Simulation summary

At the transition-state theory on optB88-vdW//r2SCAN+rVV10 level, HfCl4 adsorbed on a full inhibitor layer of butyl(dimethylamino)dimethylsilane (bound by SiMe2(nBu)(NMe2) + H* → SiC6H15* + C2H7N; 2.5 per nm²), less one molecule per cell, on a-HfO2 with a surface OH coverage of 6.7 per nm² (lateral cell area: 1.19 nm²) (remark: not checked against measurements; one patch of a glass that a learned potential made; with estimated vibrations) shows a Arrhenius activation energy of molecular desorption (250 °C) of 1.62 eV, a log10 of the rate constant of molecular desorption in s⁻¹ (150 °C) of -1.8, a log10 of the rate constant of molecular desorption in s⁻¹ (250 °C) of 2.0 and a log10 of the rate constant of molecular desorption in s⁻¹ (350 °C) of 4.4.